First-principles data

* glassy WO3, reaction W-O + H2 → W-H + H-O of one molecule with one W-O bond, at one 1.83 Å bond picked as typical, with the attacked W bonded to 6 O, and the leaving O to 2 W at an angle of 112° to the bond, in the product: r²SCAN+rVV10 (remark: a learned potential made the glass; its cells are open ones, with large voids; reducing the cations instead may be far more favourable; the attacked bond doesn't fully break) Bader charge on W at the site of attack 2.78 e, Bader effective charge of the departing O atom -1.27 e, q_Bader(attacking H of the molecule) -0.22 e, net atomic charge of the transferred H from Bader analysis 0.69 e